Computed values

[DFT (r2SCAN)] Ti4AuC2Bi in P-6m2: L* value = 76, a* = 3, colour coordinate b* = 6, chroma in the CIE L*a*b* colour space = 7
[DFT (r2SCAN)] La2RuIr3P4 in P-4m2 (remark: metallic, and in good metals electrons carry most of the heat): B/G ratio = 1.92, longitudinal sound velocity = 5.37 km s⁻¹, transverse elastic wave velocity vt = 2.98 km s⁻¹, average speed of sound = 3.32 km s⁻¹, Debye temperature TD = 384 K, minimum lattice thermal conductivity κ_min = 0.95 W/m-K
[r2SCAN+U] InMoO4 in Cmmm: Mo local moment = 0.56 μB
[r2SCAN + spin-orbit coupling] FeCo in P2_1/m: MAE per unit volume = 0.10 MJ/m³, magnetocrystalline anisotropy (MCA) = 0.0071 meV per magnetic atom, magnetocrystalline anisotropy field μ₀H_A = 0.10 T, dimensionless magnetic hardness (κ) = 0.15, BH_max limit = 192 kJ/m³, net spin magnetization = 2.41 T [expt.: Fe0.5Co0.5 (alloy): magnetic anisotropy constant = -0.0068 MJ/m³ (293 K, K1); FeCo (bcc, Im-3m): saturation magnetisation = 2.45 T (300 K)]